Simulation summary

According to DFT (r2SCAN), a Zn atom (bonded to 4 O at 1.86 to 2.37 Å) in reduced-density amorphous InGaZnO₄ (ρ = 5.24 g cm⁻³) (non-defective cell, melt-quench realization 6) (remark: such values missed their lab check; a learned potential made the glass) has a ⁶⁷Zn quadrupole coupling constant (C_Q) of 36.5 MHz and an EFG tensor asymmetry of 0.74.